First-principles data

According to GGA-PBEsol, ordered In$_{0.75}$Ga$_{0.25}$Sb in No. 38 has a shear modulus (Hill average) of 21.25 GPa, a Young's modulus (Hill average) of 54.95 GPa, a Poisson's ratio (Hill average) of 0.293, a Vickers hardness (empirical estimate) of 3.209 GPa, a longitudinal speed of sound in a polycrystal of 3.585 km/s and a transverse speed of sound in a polycrystal of 1.940 km/s. At the PET-OMat-S (machine-learned potential) level, NiZnSn$_2$ in No. 164 shows a shear modulus (Hill average) of 30.99 GPa, a Young's modulus (Hill average) of 81.64 GPa, an elastic constant C11 of 113.1 GPa, an elastic constant C12 of 57.96 GPa, an elastic constant C13 of 47.72 GPa and an elastic constant C33 of 137.9 GPa. At the SevenNet-0+D3(BJ) (machine-learned potential) level, Li$_2$SiGeO$_5$ in No. 9 shows a shear modulus (Hill average) of 37.56 GPa, a Young's modulus (Hill average) of 95.71 GPa, a highest zone-centre vibration of the computed cell of 1043 cm⁻¹, an energy of mixing from Li2Si2O5 and Li2Ge2O5 in the Ccc2 structure of 3.914 meV/atom, a Poisson's ratio (Hill average) of 0.274 and a longitudinal speed of sound in a polycrystal of 6.353 km/s. At the PET-OMat-S (machine-learned potential) level, B$_5$P$_3$As$_2$ in No. 44 shows a shear modulus (Hill average) of 134.8 GPa, a Young's modulus (Hill average) of 305.8 GPa, a Poisson's ratio (Hill average) of 0.135 and a Vickers hardness (empirical estimate) of 20.35 GPa. According to PET-MAD-S 1.6 (machine-learned potential), ordered Si$_{0.75}$Ge$_{0.25}$ in No. 42 has a shear modulus (Hill average) of 42.87 GPa, a Young's modulus (Hill average) of 108.5 GPa, a Poisson's ratio (Hill average) of 0.266, a longitudinal speed of sound in a polycrystal of 6.723 km/s, a transverse speed of sound in a polycrystal of 3.799 km/s and an elastic Debye temperature of 449.4 K. At the rigid-ion Morse (force field) level, Zn2SnGeO6 in R3 shows a shear modulus (Hill average) of 72.11 GPa, a Young's modulus (Hill average) of 188.9 GPa, a highest zone-centre vibration of the computed cell of 808.7 cm⁻¹, an energy of mixing from ZnSnO3 and ZnGeO3 in the R-3 structure of 9.396 meV/atom, a Poisson's ratio (Hill average) of 0.310 and a longitudinal speed of sound in a polycrystal of 6.273 km/s. According to MEAM (force field), MnFe$_2$Co in No. 99 has a shear modulus (Hill average) of 64.43 GPa, a Young's modulus (Hill average) of 172.5 GPa, an elastic constant C11 of 207.5 GPa, an elastic constant C12 of 167.6 GPa, an elastic constant C13 of 152.3 GPa and an elastic constant C33 of 241.3 GPa. At the MACE-MPA-0+D3(BJ) (machine-learned potential) level, Sr3ZrTi2O9 in P-3m1 shows a shear modulus (Hill average) of 100.5 GPa, a Young's modulus (Hill average) of 251.8 GPa, an elastic constant C11 of 304.2 GPa, an elastic constant C12 of 104.1 GPa, an elastic constant C13 of 108.4 GPa and an elastic constant C33 of 277.3 GPa.